Bi4HgZnRb4Cs4 (#12), at 0.5 GPa by DFT (r2SCAN) => computed smallest direct gap 0.773 eV
Al2In3As2Sb3 (#160), -1% biaxial strain parallel to (0001) by r²SCANh => computed band gap 0.28 eV
PtPd3CoNi5 (#25) by MACE-MPA-0 (machine-learned potential) (remark: without LO-TO splitting) => top optical phonon 232 cm⁻¹
AgTeS2 (#31) by r²SCAN+SOC (remark: doubtful: it includes the strain energy of another functional's geometry) => energy of formation -0.03 eV per atom
Mg4Au3 (#139) by DFT (PBEsol) => density of states within about 0.2 eV of the Fermi level 0.281 states/eV per atom
Ti5Au (P4/mmm) by DFT (PBEsol) => bulk modulus 128 GPa
CSe2 (P42/mnm), started as P41212 by PET-OMat-S+D3(BJ) (machine-learned potential) => energy of formation 0.74 eV per atom
GaAuO2 (#194) by DFT (r2SCAN) => volume 12.1 Å³ per atom
C6H6IP (P21/m), at 1 GPa by rVV10 => mean electron mass 1.12 electron masses
MoTaAsP (#44), uniaxial ε_[100] = +1.5%, ε_⊥ = 0 by PET-OMat-S (machine-learned potential) => energy relative to the unstrained cell 3.181 meV/atom, uniaxial stress, positive in tension 4.062 GPa
Al2Ni2La (#129), with the lattice vectors of LaPd2Al2 by DFT (PBEsol) => density of states within about 0.2 eV of the Fermi level 0.863 states/eV per atom
GaNb4C2As (#187) by PET-OMAD-S (machine-learned potential) => bulk modulus 180 GPa
Sn2Ga3PdZn3 (#189) by DFT (PBEsol) => energy of formation -0.07 eV per atom
Ir2MnTa (#47), +1.5% biaxial strain parallel to (001) by PET-OMat-S (machine-learned potential) (remark: not the ground state) => energy relative to the unstrained cell 7.657 meV/atom, mean in-plane stress, positive in tension 5.454 GPa
Pb5Si10C (P3m1) by DFT (r2SCAN) => energy of formation 0.41 eV per atom
ZnPt5Fe2 (#139) by DFT (PBEsol) => density of states within about 0.2 eV of the Fermi level 0.784 states/eV per atom, spin polarisation near the Fermi level 4.64 %, largest spin moment on one atom 2.910 μB